At the one-shot HSE06 on r²SCAN+rVV10 orbitals and geometries level, a freestanding (001)-oriented ZrO2 thin film 6 cation layers thick, cut from the ferroelectric orthorhombic Pca2_1 phase (c as the polar axis, (1×2) cell, adsorbates: 2 OH⁻ (positive face) and 2 H⁺ (negative face), defects per 53 Å² cell: 2 Dy_Zr and 1 V_O, dopant site: outermost cation layer at the negative polar face) (remark: not checked against measurements; sensitive to the arrangement of H; the k-mesh can miss a band edge; 4f levels left out) shows an ionization energy I at the face with positive polarization charge of 7.42 eV, a VBM depth below the vacuum level of the negative polar face of 6.68 eV, an electron affinity E_vac − EC on the side with positive bound polarization charge of 2.37 eV, an Eea (negatively polarised face) of 1.63 eV and a theoretical band-gap energy (counting any surface states) of 5.05 eV.

According to ωB97M-V/C-PCM//B3LYP-D4, scission of the Ge-Cl bond of Ge(OH)3-Cl by HF with H3O⁺ in water (3 more waters included explicitly, 1 mol dm⁻³ etchant with its components already associated, proceeds associatively) (remark: this method missed its lab check) has a ΔG of the reactant complex vs. separated reactants (25 °C) of 30.6 kJ mol⁻¹.

According to r²SCAN, the Zr_Si-O_i complex in quartz (SiO2) (P3221, trigonal) (net magnetization 1 μB (q = -1), 0 μB (q = -2), metastable geometry for q = -1) (remark: such energies were too low in their lab check) has a vertical emission energy for radiative electron capture at charge state -1 of 1.34 eV, a vertical optical transition energy for electron ionization at q = -2 of 4.72 eV, a vertical PL energy, valence band hole captured by the defect at q = -2 of 1.89 eV and a vertical photoionisation energy for hole release from charge state -1 of 5.27 eV.

According to LAK ΔSCF on r²SCAN geometries, a Ga atom (neighbours O at 1.81, 1.85, 1.85 and 1.94 Å; nearest metal In at 3.05 Å; 2.7 Å from the defect) at interstitial H (charge +1; as a hydroxyl; nearest metals Ga at 2.5 Å, In at 2.6 Å, Ga at 2.7 Å, In at 2.9 Å and Ga at 2.9 Å) in amorphous In-Ga-Zn-O (In:Ga:Zn = 2:3:1) (remark: not checked against measurements; a learned potential made the glass; without the cell's charged background, about 0.2 eV higher per unit of positive charge) has a gallium 2p core-level binding energy minus its mean value in the film without defects of 0.10 eV.

According to PBEsol at r²SCAN's lattice, the Hf_Zr-N_O complex in monoclinic ZrO2 (P21/c, monoclinic) (charge +4, at a 3-fold site of O, C1 symmetry, local vibrational mode: the 2nd highest of 2, an asymmetric O-N-O stretch) (remark: its lab check passed, but had no case like this) has a harmonic wavenumber of 942 1/cm.

According to LAK ΔSCF on r²SCAN geometries, an In atom (neighbours O at 2.07, 2.16, 2.18, 2.21 and 2.32 Å; H at 1.85 Å; nearest metal Ga at 3.02 Å; 1.85 Å from the defect) at interstitial H (charge -1; as H on metal; nearest metals In at 1.9 Å, Ga at 1.9 Å, Zn at 2.6 Å, Ga at 2.8 Å and Zn at 3.1 Å) in amorphous In-Ga-Zn-O (In:Ga:Zn = 1:4:1) (remark: not checked against measurements; a learned potential made the glass; usually not the lowest form at this charge; includes a lasting rearrangement of the glass; without the cell's charged background, about 0.2 eV higher per unit of positive charge) has an indium 3d core-level binding energy minus its mean value in the film without defects of 0.10 eV.

At the HISS + transition-state theory with r²SCAN prefactors level, H interstitial in amorphous InGaZnO4 (cooling rate 3 K/ps) (mean value over samples) (remark: a learned potential made the glass; the activation energy is too high, to judge by measurements) shows a log10 D (cm²/s) at 100 °C, EF at the CBM, with trapping in charge state -1 of -18.3, a log10 D (cm²/s) at 200 °C, EF at the CBM, with trapping in charge state -1 of -14.8 and a log10 D (cm²/s) at 300 °C, EF at the CBM, with trapping in charge state -1 of -12.5.

According to RPBE//rev-vdW-DF2, the reaction CHC* → CH* + C* on Ru/Si-terminated CsCl-type RuSi(110) precovered with 14.4 Si per nm² (A = 0.97 nm²) (remark: an adsorbed state may be short-lived; the surface itself rearranges) has a forward barrier Ea,fwd, referenced to the adsorbed reactant of 1.76 eV.

At the r²SCAN+rVV10 on rescaled rev-vdW-DF2 geometries level, Hf in place of one Mo atom 2.5 Å below the Mo(111) surface (remark: the same calculation in rev-vdW-DF2 missed its lab check on pure metals) shows a Hf-for-Mo substitution energy vs. solid hafnium and molybdenum of -0.03 eV and a segregation energy relative to the equivalent site 5.2 Å below the surface (negative if this site is favored) of 0.09 eV.

According to GGA-PBEsol, Y+V co-substituted ZrO2 with the tetragonal P42/nmc structure (cation-site fractions: 6.25% Y, 6.25% V) (cell and ions relaxed to zero stress, single Zr28Y2V2O64 SQS cell) (remark: not checked against measurements) has a shortest edge length of the pseudo-cubic unit cell of 5.077 Å, a bpc (apc ≤ bpc ≤ cpc) of 5.108 Å and a largest of the three pseudocubic cell lengths of 5.174 Å.

According to optB88-vdW//rev-vdW-DF2, the reaction Al(CH3)Cl* → AlCl* + CH3* on Al/Rh-terminated RhAl(110) precovered with 5.9 Al(CH3) per nm² (1.01 nm² cell) (remark: this method puts whole depositions too far uphill; the layer rearranges into a higher form than its reference, and a lower one may exist) has a ΔrE for separately adsorbed species of 1.33 eV.

According to r²SCAN with a full core hole, a hydroxyl's O at interstitial H (charge +1) in amorphous Ga-Zn oxide (Ga:Zn = 1:1) (remark: such values missed their lab check; a learned potential made the glass; some sites include a lasting rearrangement of the glass) has a centroid of the O K-edge X-ray absorption spectrum between 528 and 548 eV, broadened by 1 eV, aligned to the experimental peak of ZnO and averaged over the 6 sites where O is coordinated by 2 Ga of 539.71 eV, an O K-edge XAS centroid (528–548 eV, 1 eV broadening, calibrated to the measured ZnO peak), averaged over the 12 sites bonded to 1 Ga and 1 Zn of 539.51 eV, an O K-edge XAS centroid (528–548 eV, 1 eV broadening, calibrated to the measured ZnO peak), averaged over the 9 sites bonded to 1 Ga and 2 Zn of 539.54 eV, a centroid of the O K-edge X-ray absorption spectrum between 528 and 548 eV, broadened by 1 eV, aligned to the experimental peak of ZnO and averaged over the 5 sites where O is coordinated by 3 Zn of 539.23 eV, a ΔE_onset at the O K absorption edge (same atom, with defect minus without), mean over 32 sites of 1.70 eV and an O K-edge absorption onset shift relative to the same atom without the defect, minimum over 32 sites of 0.69 eV.

At the rev-vdW-DF2 level, the reaction Ir(cod)(Cp)* → Ir(cyclo[CCHCHCHCH])(cod)* + H* on Ir(211) precovered with 7.7 O per nm² (1.82 nm² cell, cod: 1,5-cyclooctadiene) (remark: this method missed its lab check on clean surfaces' barriers; the barrier may be too low, as DFT didn't follow the whole path; the clean surface was searched harder than the layer; it binds differently on the clean surface; the clean surface's value is doubtful) shows a transition-state energy relative to that on the clean surface, both referenced to the gas phase of 1.44 eV.

According to PBEsol on HSE06 geometries, the In_Hf-Sn_Hf complex in m-HfO2 (charge 0, spin 1/2, about C1 symmetry, nucleus: O with 2 Hf at 2.01 to 2.04 Å and 1 In at 2.20 Å, 2.8 Å from the atom with the most spin) (remark: a lower, rearranged state exists) has a ¹⁷O Fermi contact term of -2.68 MHz, a uniaxial hyperfine constant b of the oxygen-17 nucleus (A∥ = a + 2b) of -9.37 MHz, a ¹⁷O NQCC of 0.45 MHz and a Voronoi spin population of the atom of 0.059 electrons.

According to HSE, vanadium on the Si site in 4H-SiC (P63mc, hexagonal) (charge-state-specific ground-state geometry) (remark: not checked against measurements) has a formation enthalpy change ΔHf of the defect (q = +1, EF = E_VBM) at -1.5% hydrostatic volumetric strain of 41 meV, a formation enthalpy change ΔHf of the defect (q = +1, EF = E_VBM) at +1.5% hydrostatic volumetric strain of -40 meV, a strain-induced shift in formation energy under -2% in-plane biaxial strain on (001), q = +1, EF = E_VBM of 178 meV, a strain-induced shift in formation energy under +2% in-plane biaxial strain on (001), q = +1, EF = E_VBM of -40 meV, a ΔE_form (-1% strain, uniaxial stress ∥ [100], q = +1, EF at VBM, most stable orientation) of 87 meV and a ΔE_form (+1% strain, uniaxial stress ∥ [100], q = +1, EF at VBM, most stable orientation) of 10 meV.

According to PBEsol on HSE06 geometries, the C_O-Y_Al complex in α-Al2O3 (charge -1, spin 1/2, about C1 symmetry, nucleus: Al with 5 O at 1.88 to 2.09 Å and 1 C at 1.96 Å, 1.96 Å from the atom with the most spin) has a ²⁷Al quadrupolar coupling constant of -13.4 MHz and a Voronoi spin population of the atom of 0.007 electrons.